DFT results

crystal & system & theory & surface-normal KE of WF at 177.03 fs [eV] & surface-normal KE of WF at 239.14 fs [eV] \\
\hline
surface obtained by adding 3.5 F atoms per nm² to bare W(110) & recoil ejection of WF from the surface, kick along the outward normal to the group WF as a whole with ligands that it shared with its neighbours, which has 10 W-W and 1 F-W bonds to the surface and whose W lies 1.57 Å below the highest atom, 0.85 nm² cell at 0 K, one trajectory after a recoil of 11.69 eV & r2SCAN molecular dynamics & 0.91 & 0.55 \\